DFT results

Co2CuNb [P4/mmm] by PBE → wavenumber of the lowest-lying optical phonon at the Brillouin zone centre (negative if imaginary) 155.9 cm-1
gray antimony (Sb), +2.4% biaxial strain in (0001), no Poisson relaxation by PBE+D3 → wavenumber of the lowest-lying optical phonon at the Brillouin zone centre (negative if imaginary) 93.49 cm-1
AgLiF2 [Cm] by PET-MAD-S 1.6 (machine-learned potential) → wavenumber of the lowest-lying optical phonon at the Brillouin zone centre (negative if imaginary) 32.32 cm-1
AgAuTa6 [Pm-3] by EAM (force field) → wavenumber of the lowest-lying optical phonon at the Brillouin zone centre (negative if imaginary) 68.80 cm-1
SnSe2, 2D sheet, under an in-plane biaxial strain of +0.5% by SevenNet-0 (machine-learned potential) → wavenumber of the lowest-lying optical phonon at the Brillouin zone centre (negative if imaginary) 107.7 cm-1
ZnCdSSe [P3m1], pressurized to 2 GPa by Stillinger-Weber (force field) → wavenumber of the lowest-lying optical phonon at the Brillouin zone centre (negative if imaginary) 94.52 cm-1
AlInLi2 [Fm-3m] by PBEsol → wavenumber of the lowest-lying optical phonon at the Brillouin zone centre (negative if imaginary) 143.2 cm-1
Ge3Si [P-3m1], biaxial ε_∥ = -1%, (11-20) plane by GFN1-xTB (tight binding) → wavenumber of the lowest-lying optical phonon at the Brillouin zone centre (negative if imaginary) 42.07 cm-1